Na2CuAsS4 (I-42m) / DFT-LDA / computed E_g (direct): 0.687 eV
LiLa2AuO2Se2 (P-4m2), +2.4% biaxial strain in the (001) plane / DFT (PBEsol) / computed E_g (direct): 1.169 eV
Ga2Al2In3P7 (Imm2) / HSE06 hybrid DFT / computed E_g (direct): 2.318 eV
ilmenite-type zinc metatitanate (R-3), -1.2% isotropic strain within the (0001) plane / HISS / computed E_g (direct): 5.561 eV; vs experiment: unstrained ZnTiO3 (R-3): band gap = 3.1 eV
strontium orthogermanate (Fddd) / r²SCAN+D3(BJ) / computed E_g (direct): 4.334 eV
ordered Rb0.5K0.5NaSe (P4mm) / PBEsol+D3(BJ)-ATM / computed E_g (direct): 2.195 eV
discandium trisulfide (C2/c) / GW (G0W0 from PBEsol) / computed E_g (direct): 2.401 eV; vs experiment: Sc2S3 (Fddd): band gap = 2.8 eV
PtN2O2 (R-3m), at 3 GPa / CAM-B3LYP+SOC / computed E_g (direct): 7.418 eV
ordered Ga0.5Al0.5BP2 (Amm2), -1% isotropic strain within the (001) plane / r2SCAN meta-GGA / computed E_g (direct): 1.011 eV
Ag5BiF8 (C2/m) / M06-SX / computed E_g (direct): 3.656 eV
Ti2PtS4Se2 (P3m1), on the lattice of Hf2PtS4Se2 / HSE06+D3(BJ) / computed E_g (direct): 0.433 eV
Zn2Al2Se3Te2 (P-3m1) / HSE06+D3 / computed E_g (direct): 1.550 eV
Cu2ZnSiS2Se2 (Fmm2), -3% biaxial strain in the (001) plane, other dimensions held / SCAN+rVV10 / computed E_g (direct): 1.442 eV
Mg4TaNbN6 (Cm), +2.4% biaxial strain in the (100) plane, other dimensions held / optB86b-vdW / computed E_g (direct): 2.922 eV
Ga2PAs (P3m1), +0.5% biaxial strain in the (0001) plane / r²SCANh / computed E_g (direct): 1.705 eV; vs experiment: GaP0.5As0.5 (alloy, F-43m): smallest direct gap = 2.04 eV (polycrystal, 1e+17 carriers per cm³, 300 K, electroreflectance)
černýite (copper cadmium tin sulphide), [100] axis strained uniaxially by +1.2% / r2SCAN meta-GGA / computed E_g (direct): 0.269 eV; vs experiment: unstrained Cu2CdSnS4 (I-42m): band gap = 1.37 eV